First-principles data

α-germanium, (Ga_Ge + Fᵢ) complex, experimental lattice constant, charge state 0, C1 symmetry (close to Cs) | RPBE | defect bond length d_F-Ge from a single-k-point calculation in the 64-site supercell: 1.905 Å